{"compound": "WO3", "space_group": "No. 113", "method": "HSE06", "ε_inf": 4.75, "refractive index n": 2.18, "optical anisotropy Δn": 0.158, "sub-bandgap reflectance": 0.138, "electronic polarizability [Å³ per formula unit]": 7.40, "measured": "WO3 (P21/c): electronic permittivity = 5 (300 K), refractive index = 2.5 (single crystal, 298 K, mean of principal indices, modified Chaulnes method), size of the birefringence = 0.42 (single crystal, 298 K, maximum birefringence, modified Chaulnes method)"}
{"compound": "Ba2TbNbO6", "space_group": "I4/m", "system": "electrons", "method": "HSE06", "Seebeck coefficient α for a doping density of 1e+18/cm³ at 900 K [μV/K]": -764, "Seebeck coefficient α for a doping density of 1e+19/cm³ at 900 K [μV/K]": -566, "Seebeck coefficient α for a doping density of 1e+20/cm³ at 900 K [μV/K]": -368, "Seebeck coefficient α for a doping density of 1e+21/cm³ at 900 K [μV/K]": -174}
{"compound": "BaCrO4", "space_group": "Pnma", "method": "r2SCAN", "minimum Cr–O interatomic distance [angstrom]": 1.63, "minimum Ba–O interatomic distance [angstrom]": 2.74}
{"compound": "KAl2(PO4)2(OH)·4H2O", "space_group": "Pba2", "method": "r2SCAN+rVV10 and r2SCAN", "remark": "signs depend on the cell's orientation", "e15 component of the piezoelectric stress tensor [C m⁻²]": -0.50, "e24 component of the piezoelectric stress tensor [C m⁻²]": -0.79, "e31 component of the piezoelectric stress tensor [C m⁻²]": -0.23, "e32 component of the piezoelectric stress tensor [C m⁻²]": -0.18, "e33 component of the piezoelectric stress tensor [C m⁻²]": -0.75}